1. orthorhombic IrIn2O6 (Pnnm): r2SCAN meta-GGA elastic constant (C44) 60.8 GPa, elastic constant (C55) 43.8 GPa, elastic constant (C66) 47.8 GPa
2. tetragonal IrNiScSi3 (I4/mmm): r2SCAN meta-GGA mean Bader charge (Sc) 1.66 e, mean Bader charge (Ni) -1.20 e, mean Bader charge (Ir) -1.66 e, mean Bader charge (Si) 0.40 e
3. Ca3RhGa3 (C2/m): r2SCAN meta-GGA absorption of a small sphere in water (400 to 700 nm) 27 μm²/μm³, absorption of a small sphere in water (700 to 1350 nm) 6.3 μm²/μm³
4. Mn3Pd20P6 (Fm-3m): r2SCAN meta-GGA volume 15 Å³/atom
5. trigonal ordered TlYTe1.5S0.5 (P3m1): HSE06 hybrid DFT calculated least direct gap 2.40 eV, calculated band gap with spin-orbit coupling 0.92 eV, calculated least direct gap with spin-orbit coupling 2.19 eV
6. cubic Co2Nb3Si (Fd-3m): r2SCAN meta-GGA mean Bader basin volume (Nb) 16.0 Å³, mean Bader basin volume (Co) 12.7 Å³, mean Bader basin volume (Si) 12.9 Å³
7. orthorhombic SnNiLa2 (Pnma): r2SCAN meta-GGA states at Fermi level with spin-orbit coupling 0.48 per eV per atom
8. orthorhombic CuSr2F6 (Cmce): r2SCAN meta-GGA mean Bader basin volume (Sr) 16.2 Å³, mean Bader basin volume (Cu) 11.1 Å³, mean Bader basin volume (F) 15.0 Å³
9. orthorhombic RuY3 (Cmcm): r2SCAN meta-GGA mean Bader charge (Y) 0.99 e, mean Bader charge (Ru) -2.98 e
10. monoclinic NpH3F9 (Cc): r²SCAN+rVV10 volume 14 Å³/atom
11. LaRh2Zn3 (P6/mmm): r2SCAN meta-GGA reflectance (450 nm) 52 %, reflectance (550 nm) 57 %, reflectance (633 nm) 60 %, reflectance (650 nm) 62 %
12. tetragonal GaZnLa2 (P4/mmm): r2SCAN meta-GGA absorption of a small sphere in water (400 to 700 nm) 16 μm²/μm³, absorption of a small sphere in water (700 to 1350 nm) 4.2 μm²/μm³
13. La5Co2Te (I4/mcm): r2SCAN meta-GGA site moments (Co) 0.79 μB
14. monoclinic Sr5C4S (Cm): r²SCAN+rVV10 nearest neighbours (C–C) 1.27 Å, nearest neighbours (Sr–C) 2.62 Å, nearest neighbours (Sr–S) 2.90 Å
15. orthorhombic HgTl2Cl4 (Pbam): r²SCAN+rVV10 nearest neighbours (Hg–Cl) 2.53 Å, nearest neighbours (Tl–Cl) 3.16 Å
16. triclinic MnSb4O12 (P1): r²SCAN+U shear modulus 83.1 GPa, Young's modulus 204 GPa, Poisson ratio 0.23, density 6.07 g/cm³, hydrostatic bulk modulus 123 GPa, universal anisotropy index 0.88
17. C4H14CdCl2N2O5S (P21): r²SCAN+rVV10 electrons per atom (filled shells, C 2p) 2.9, band centre from the valence band top (filled shells, C 2p) -4.82 eV, electrons per atom (filled shells, O 2p) 4.9, band centre from the valence band top (filled shells, O 2p) -2.70 eV, electrons per atom (filled shells, S 3p) 1.2, band centre from the valence band top (filled shells, S 3p) -5.71 eV
18. Ce2CmO6 (P-3m1): r2SCAN meta-GGA spin polarisation of current 100 %
19. tetragonal ZnRu4Ti5 (P4/mmm): r2SCAN meta-GGA volume 15 Å³/atom
20. orthorhombic WMnCa2N4 (Pmn21): r2SCAN meta-GGA shear modulus 20.1 GPa, Young's modulus 56.6 GPa, Poisson ratio 0.41, density 5.10 g/cm³, hydrostatic bulk modulus 99.4 GPa, universal anisotropy index 19
21. triclinic CoMn2Fe3P6O24 (P1): r²SCAN+U energy above hull 60 meV/atom, density 3.51 g/cm³
22. GdLuCu2O2S2 (P4mm): r2SCAN meta-GGA distance to the next valence band of its spin 0.00 eV
23. LaFe3Al2 (P6/mmm): r2SCAN meta-GGA elastic constant (C11) 166 GPa, elastic constant (C12) 65.2 GPa, elastic constant (C13) 47.0 GPa, elastic constant (C33) 201 GPa, elastic constant (C44) 62.0 GPa
24. monoclinic Zn3PI2Br (Pm): r²SCAN+rVV10 nearest neighbours (Zn–P) 2.28 Å, nearest neighbours (Zn–Br) 2.60 Å, nearest neighbours (Zn–I) 2.60 Å